Simulation summary

Calculations on a surface Ga atom (bonded to 4 O, and to C of the adsorbate; 0.3 Å above the adsorbate-free surface's top heavy atom) beside reacted hexafluorobutadiene (split into F (on Ga) and C4F5 (on Ga and O)) on bare (010)-oriented β-Ga₂O₃ surface (adsorbate coverage of 0.73 per nm²) with r2SCAN+rVV10 (remark: the surface is metastable, as it has a lower form; other products may be lower) yield a shortest bond length Ga-O of 1.90 Å, a longest bond length Ga-O of 2.16 Å and a bond length Ga-C (to the adsorbate) of 2.05 Å.